compound; space group; theory; formation energy [eV per atom]
O12 P2 W1 Zr2; #60; r2SCAN meta-GGA; -2.9
Co3Sn7; Im-3m; r2SCAN meta-GGA; 0.1
Rh4 Ru1 V3; #38; r2SCAN meta-GGA; -0.4
Nb2 Pt1 Zr2; #139; r2SCAN meta-GGA; -0.5
Cu1 Rh4 Sc3; #166; r2SCAN meta-GGA; -0.8
Co1 Rh1 Sb6; #12; r2SCAN meta-GGA; -0.3
VCu3Au4; Pmma; r2SCAN meta-GGA; -0.1
Mo4 P3; #62; r2SCAN meta-GGA; -0.6
Er1 K3 O6 Y2; #12; r2SCAN meta-GGA; -3.0
Ba2 Bi4 Cd1 Li3; #115; r2SCAN+rVV10; -0.8
Co3 Pt3 Ti2; #47; r2SCAN meta-GGA; -0.6
Cl4 Fr1 O1 V1; #5; r2SCAN+U+rVV10; -1.7
Np3 S8 Tl3 Zr1; #166; r2SCAN+rVV10; -1.5
C₂H₂K₂N₈O₅; #52; r2SCAN+rVV10; -0.4
filled skutterudite LaOs4P12; Im-3; r2SCAN meta-GGA; -0.7
Cu2GeF8; C2/m; r2SCAN+rVV10; -2.2
In2 Sn1 Sr2; #12; r2SCAN meta-GGA; -0.6
KNbO(P2O7); P21/c; r2SCAN meta-GGA; -2.6
F6 Li1 Rb2 Sb1; #225; r2SCAN meta-GGA; -2.8
C₂H₈N₄O₃; #14; r2SCAN+rVV10; -0.6
Li2 O7 P2 Pd1; #74; r2SCAN meta-GGA; -2.1
Tl2CeScSe4; P2/m; r2SCAN+rVV10; -1.5
Cu1 F6 Hg1 Ni1; #102; r2SCAN+U; -1.9
SrLaCu4; Pmmm; r2SCAN meta-GGA; -0.1